Computed values

formula  space group  case  theory  remark  result  expt.
CdBe4Te5  I-4  -  r2SCAN+rVV10  -  total magnetic moment per atom 0.00 μB/atom  -
In4AsP3  Amm2  -  r2SCAN+rVV10  -  theoretical Kane parameter Ep for the transition across the lowest direct bandgap 13.01 eV  -
Bi12AlO20  I23  (110) surface  r2SCAN+rVV10  -  specific surface energy 0.71 J m-2  -
TbBiSe3  R3m, #160  -  a model fitted to full electron-phonon transport (PBEsol, on bands fitted to HSE06's)  -  maximum n-type power factor (direction-averaged, from a model fitted to full matrix elements) 4.2 μW/(cm K²)  -
CaAuIn2  Cmcm, #63  (112) facet  DFT-r2SCAN  -  specific surface energy 0.77 J m-2  -
MgTi4N5  Immm, #71  -  DFT-r2SCAN  -  ratio of the two largest principal plasma energies (smaller/larger) 0.82; solar absorption efficiency of a flat surface 43 %; visible light transmittance of a film 10 nm thick 73 %; localized surface plasmon resonance quality factor −ε1/ε2 at 633 nm 0.86; 633 nm reflectivity 49 %; 633 nm reflectivity contrast between light polarizations 24 points  -
LiPrAsH  P4/nmm, #129  -  DFT-r2SCAN  4f moments left out  total magnetic moment per atom 0.00 μB/atom  -
CrB-type YSi  Cmcm, #63  -  isotropic Eliashberg theory in r2SCAN  -  r2SCAN superconducting transition temperature from isotropic Eliashberg theory including any spin-orbit correction 0.0 K  -
PtInGe  P4/nmm, #129  (201) facet  DFT-r2SCAN  -  specific surface energy 0.88 J m-2  -
Ga4As3P  P-43m, #215  -  DFT-r2SCAN  -  total magnetic moment per atom 0.00 μB/atom  -
HoN  Fm-3m  -  DFT-r2SCAN  -  D_calc 10.42 g/cc; decomposition energy ΔEd (compound minus competing phases) -345 meV/atom  density = 10.26 g/cm³ (cubic, theoretical)
chalcopyrite AgAlS2  I-42d  -  B3LYP, of the electrons alone, at long wavelengths  -  birefringence 0.066; refractive index 2.210  refractive index = 2.3 (chalcopyrite)
Pt5Ag7  P-3m1, #164  -  r2SCAN+rVV10  -  average volume per atom 15.9 Å³/atom  -
Hf2Zn  I4/mmm, #139  -  r2SCAN+rVV10  -  theoretical bandgap 0.00 eV  -
SrTi(BO3)2  R-3  -  DFT-r2SCAN  -  max. principal κL (300 K, BTE, r2SCAN) 6.58 W/mK  -
CuZn3InS5  C222_1, #20  -  DFT-r2SCAN  -  D_calc 4.40 g/cc; decomposition energy ΔEd (compound minus competing phases) 4 meV/atom; cohesive energy Ec 3.38 eV per atom  -